Simulation summary

crystal & system & method & remark & shortest bond length Ir-Ir [Å] & longest bond length Ir-Ir [Å] & bond length Ir-C (to the adsorbate) [Å] & bond length Ir-Mo (to the adsorbate) [Å] \\
\hline
bare Ir(111) slab & surface Ir atom (bonded to 9 Ir, and to C and Mo of the adsorbate; 0.2 Å above the adsorbate-free surface's top heavy atom; one of 2 alike) beside intact adsorbed Mo(CO)6, adsorption density 0.98 nm⁻² & r2SCAN+rVV10 & at best metastable, as a reacted form is lower & 2.70 & 2.88 & 1.93 & 2.83 \\